Compound  Space group  Functional  Result
Ag₃Au₅S₄ (112̄0) surface  No. 166  r²SCAN  surface energy σ 0.49 J m⁻²
SrTaN₂  No. 166  r²SCAN  degree of current spin polarization (negative when minority-spin dominated) 0.00 %; minimum plasma energy ħω_p over all directions 4.17 eV; maximum plasma frequency over all directions 5.51 eV; electron mean free path–resistivity product λρ_0 12.2 10⁻¹⁶ Ω m²; best-axis ρλ product 10.5 10⁻¹⁶ Ω m²; (ρλ)_max (worst axis) 18.1 10⁻¹⁶ Ω m²